orthorhombic Tl₃VO₄ (thallium vanadium oxide) [Imm2] was studied in rMGGAC, where its computed VBM–CBM gap equals 2.51 eV.